Calculated properties

[r2SCAN+rVV10] BiIn₂Te₃ (space group No. 71): density = 7.19 g/cm³, energy above competing phases = 58 meV/atom, cohesive energy = 2.85 eV/atom, states at Fermi level = 0.45 per eV per atom
[r2SCAN meta-GGA] Mn3Pd3Au2 (space group Cmmm): density = 11.76 g/cm³, energy above competing phases = 12 meV/atom, cohesive energy = 4.04 eV/atom, states at Fermi level = 0.20 per eV per atom
[r2SCAN meta-GGA] Li₂Mg₂Ge₅O₁₃ (space group No. 2): density = 3.83 g/cm³, energy above competing phases = 70 meV/atom, cohesive energy = 4.93 eV/atom
[r2SCAN meta-GGA] CsLa2CuSe4 (space group Cmcm): density = 5.38 g/cm³, energy above competing phases = -20 meV/atom, cohesive energy = 4.66 eV/atom
[r2SCAN+rVV10] Cu2InAlSe4 (space group I-4): density = 5.34 g/cm³, energy above competing phases = 4 meV/atom, cohesive energy = 3.81 eV/atom
[r2SCAN meta-GGA] Sc₂Hf₃N₄ (space group No. 12): density = 9.80 g/cm³, energy above competing phases = 71 meV/atom, cohesive energy = 6.97 eV/atom, states at Fermi level = 0.31 per eV per atom
[optB86b-vdW] Ir₃Se₈ (space group No. 148): density = 9.25 g/cm³, energy above competing phases = -35 meV/atom, states at Fermi level = 0.34 per eV per atom
[r2SCAN meta-GGA] Pd₃Tl₂Sb (space group No. 63): density = 11.53 g/cm³, energy above competing phases = 30 meV/atom, cohesive energy = 3.45 eV/atom, states at Fermi level = 0.47 per eV per atom